Simulation summary

TaMo2Si4 (space group Amm2) by rMS-RPBEl (remark: doubtful: it includes the strain energy of another functional's geometry) → formation energy referenced to the I4/mmm phases of Mo3Si4 and Ta3Si4 -0.556 meV/atom
Ta3Mo3Si8 (space group Amm2) by LDA (remark: doubtful: it includes the strain energy of another functional's geometry) → formation energy referenced to the I4/mmm phases of Mo3Si4 and Ta3Si4 -0.015 meV/atom